Computed values

With r2SCAN on HSE06 geometries, we obtain for Ti at the Hf position (TiHf) in m-HfO<sub>2</sub> (charge -2, spin 1, about C1 symmetry, nucleus: Hf with 7 O at 2.04 to 2.28 Å, 3.38 Å from the atom with the most spin) (remark: hardly checked against measurements for such a metal; the isotropic part lacks core polarization) an isotropic hyperfine coupling constant of ¹⁷⁷Hf of 1.80 MHz and a ¹⁷⁷Hf dipolar HFC A<sub>dip</sub> (A∥ = A<sub>iso</sub> + 2A_dip) of -0.14 MHz.

With HSE06 on r2SCAN geometries, we obtain for Hf-doped β-Ga<sub>2</sub>O<sub>3</sub> (C2/m, 8.33% of Ga sites substituted, 3.2×10²¹ cm⁻³) (periodic array of neutral dopants, site beside 6 O, at the undoped r2SCAN lattice, no spin-orbit coupling) (remark: this method missed its lab check) a calculated E<sub>g</sub>(doped) − E<sub>g</sub>(undoped), taken between host-like band edges of -0.027 eV.

With optB88-vdW//rev-vdW-DF2, we obtain for SiHF<sub>2</sub>(ads) → SiF<sub>2</sub>(ads) + H(ads) on the W(110) surface (remark: not checked against measurements) a ΔE of reaction with adsorbates at infinite separation of -0.11 eV.

With r2SCAN+rVV10, we obtain for the reaction Hf-N + HF → Hf-F + H-N of one molecule with one Hf-N bond in amorphous Hf2Si2O5N2 (at one 2 Å bond picked as typical, with the attacked Hf bonded to 5 O and 1 N, and the leaving N to 2 Si and 1 Hf at angles of 100° and 139° to the bond, in the product) (remark: a learned potential made the glass; other bonds change too; the molecule splits at another bond first; the attacked bond doesn't fully break) a distance of the departing nitrogen atom from the attacked hafnium atom of 2.18 Å, an interatomic distance from the attacked Hf center to the F of the reacting molecule of 2.16 Å, a F(molecule)–H(transferred) distance of 3.09 Å and a distance between the leaving N and the transferred H of 1.04 Å.

With DFT-HSE06, we obtain for Li<sub>2</sub>CdPb (space group F-43m, No. 216) (r2SCAN structure) (remark: the lattice has imaginary phonons at 295 K in one or more functionals) a G/A (ballistic) across (001) of 0.148 ×10¹⁵ S/m², a G/A (ballistic) across (110) of 0.144 ×10¹⁵ S/m² and a G/A (ballistic) across (111) of 0.143 ×10¹⁵ S/m².

Calculations on the Σ67 (337)[1-10] symmetric tilt grain boundary in fluorite NiSi2 with RPBE (remark: not checked against measurements; a lower structure may exist; may depend on the cell's size) yield a grain-boundary energy, γ<sub>GB</sub> of 0.649 J m-2.

Calculations on N diffusion along the coincidence interface of Rh(111) with Ti-terminated TiN(111) (matched at 16:13 surface cells, rotated by 13.9°, TiN strained by -0.4% and -0.4%) with DFT-PBEsol (remark: the same calculation in r2SCAN missed its lab check; an idealized interface) yield an excess energy of N on a substitutional site over the most favorable N configuration there of 1.39 eV and an excess energy of N on an interstitial site over the most favorable N configuration there of 0.00 eV.

With r2SCAN+rVV10, we obtain for a free-standing (010) film of 4 cation layers cut from polar orthorhombic (Pca21) Hf0.5Zr0.5O2 (polar axis c, Hf and Zr in alternate planes, bare) (remark: not checked against measurements) a surface energy (mean of both faces) of 2.18 J m-2, an energy with respect to the bulk monoclinic (P21/c) phase of 943.2 meV per cation, a relative energy of the parent bulk polymorph, referenced to bulk monoclinic P21/c of 38.7 meV per cation and an unsigned vacuum potential jump ΔV<sub>vac</sub> between opposite faces of 0.00 eV.